Simulation summary

Within r2SCAN on r2SCAN+rVV10 geometries, a Cl atom (bonded to W; one of 4 alike) of gaseous tetrachlorooxotungsten (WOCl4) (isolated molecule) is found to have a Cl Bader charge (ground state) of -0.46 e and a final-state partial charge on Cl from Bader analysis, including the charge of the core hole of 0.13 e. Within DFT-r2SCAN, the CsCl-type NiAl Σ17 (530)[001] STGB (remark: not checked against measurements) is found to have an interfacial work of separation of 3.06 J/m². Within HSE06 (relaxed in HSE06), N on O's site in amorphous In-Ga-Zn oxide (In:Ga:Zn = 1:1:2) (at an O site originally bonded to Zn at 1.97 Å, In at 2.12 Å, In at 2.17 Å, In at 2.30 Å, Fermi level at the conduction band minimum, against ½N2 and ½O2) (remark: a learned potential made the glass; not checked against measurements, and a related check on crystals missed; one site in one model) is found to have a formation energy in charge state +1 of 5.62 eV, a formation energy in charge state 0 of 4.77 eV and a formation energy in charge state -1 of 3.62 eV. Within CCSD(T)//ωB97X-D3(BJ), gaseous TiF2Cl2 (name: dichlorodifluorotitanium) is found to have an IE_v of 12.27 eV.